First-principles data

Mg2Zn3Se3S2 (space group Cm) was studied in PBEsol, where its shear sound speed (polycrystalline) equals 2.389 km s⁻¹ and its θD from elastic constants equals 282.9 K.